With r²SCAN, we obtain for AlAs (space group No. 216) (in shear on (110) along [001], other stresses relaxed) a length of the most stretched Al–As bond at 0% shear strain of 2.457 angstrom, a length of the most stretched Al–As bond at 1.4% shear strain of 2.465 angstrom, a length of the most stretched Al–As bond at 3.5% shear strain of 2.476 angstrom, a length of the most stretched Al–As bond at 7% shear strain of 2.497 angstrom, a length of the most stretched Al–As bond at 10.5% shear strain of 2.520 angstrom and a length of the most stretched Al–As bond at 14% shear strain of 2.546 angstrom.